First-principles data

r2SCAN+rVV10 gives the RuAl (110)–Mo-ended MoC (0001) interface an ideal work of separation of 4.79 J/m², a metal–substrate work of adhesion W<sub>a</sub> (not exceeding 2σ_metal) of 4.79 J/m², a wetting angle of 39.5 deg and a metal–substrate distance of 2.31 Å.
r2SCAN+rVV10 with HSE06 band edges predicts that monolayer α-In<sub>2</sub>Se<sub>3</sub> (tetrahedral In down)/Zn (0001) (remark: this method failed a lab check: a barrier's change between two contacts, against spectra) has a Schottky barrier height for electrons of 0.247 eV and a Schottky barrier height for holes of 1.29 eV.
r2SCAN+rVV10 with HSE06 band edges gives orthorhombic perovskite NdScO<sub>3</sub> (101)/cubic Ge (100), fit 3 (remark: 4f levels left out) a VBM of NdScO<sub>3</sub> relative to Ge of -3.16 eV and a CBM of NdScO<sub>3</sub> relative to Ge of 2.29 eV.
r2SCAN+rVV10 gives 413 MAX phase AlTi<sub>4</sub>N<sub>3</sub> (0001) on a cubic BaZrO<sub>3</sub> (100) substrate a shortest distance across the interface of 2.01 Å and an interfacial dipole energy of 2.60 eV.
r2SCAN+rVV10 with HSE06 band edges gives monolayer PdSe<sub>2</sub>/Zn (0001) (remark: this method failed a lab check: a barrier's change between two contacts, against spectra) a Schottky barrier height for electrons of 0.756 eV and a Schottky barrier height for holes of 1.49 eV.
r2SCAN+rVV10 gives MgCu2-type YNi<sub>2</sub> (110) on a hexagonal YSi<sub>2</sub> (11-20) substrate an ideal work of separation of 2.94 J/m², a shortest distance across the interface of 2.13 Å and a contact potential difference of 0.302 eV.
r2SCAN+rVV10 with HSE06 band edges predicts that the Rh (111)–CaZrO<sub>3</sub> (001) interface has a Schottky barrier height for electrons of 2.21 eV.
r2SCAN+rVV10 gives Cu3Au-type HfIr<sub>3</sub> (111) on a hexagonal WSe<sub>2</sub> (0001) substrate a shortest distance across the interface of 2.49 Å and an interfacial dipole energy of 0.666 eV.
r2SCAN+rVV10 with HSE06 band edges predicts that orthorhombic CaTiO<sub>3</sub> (100)/orthorhombic GdAlO<sub>3</sub> (001) (remark: 4f levels left out) has a VBM of CaTiO<sub>3</sub> relative to GdAlO<sub>3</sub> of -0.215 eV and a CBM of CaTiO<sub>3</sub> relative to GdAlO<sub>3</sub> of -3.13 eV.
r2SCAN+rVV10 with HSE06 band edges predicts that tetragonal BaTiO<sub>3</sub> (110)/orthorhombic perovskite YScO<sub>3</sub> (001) has a VBM of BaTiO<sub>3</sub> relative to YScO<sub>3</sub> of -0.420 eV and a CBM of BaTiO<sub>3</sub> relative to YScO<sub>3</sub> of -3.44 eV.
r2SCAN+rVV10 gives MgCu2-type YPt<sub>2</sub> (111) on a monoclinic Nb<sub>2</sub>O<sub>5</sub> (100) substrate a shortest distance across the interface of 2.16 Å and an interfacial dipole energy of -1.20 eV.
r2SCAN+rVV10 predicts that tetragonal BaTe<sub>2</sub> (112) on a tetragonal CdSiAs<sub>2</sub> (110) substrate has an ideal work of separation of 0.561 J/m², a shortest distance across the interface of 2.63 Å and an interfacial dipole energy of -0.971 eV.
r2SCAN+rVV10 with HSE06 band edges gives the GaS/SnS<sub>2</sub> vdW heterojunction a CBM of GaS relative to SnS<sub>2</sub> of 1.41 eV.
r2SCAN+rVV10 with HSE06 band edges gives orthorhombic GeS (100)/hexagonal MoS<sub>2</sub> (0001) a VBM of GeS relative to MoS<sub>2</sub> of 0.520 eV and a CBM of GeS relative to MoS<sub>2</sub> of 0.762 eV.
DFT (r2SCAN) gives monoclinic CaMoN<sub>3</sub> [No. 12] a shear modulus of 53 GPa and a Young's modulus of 137 GPa.
DFT (r2SCAN) predicts that double perovskite Ba2YSbO6 [Fm-3m] has an E<sub>form</sub> of -2.95 eV atom⁻¹.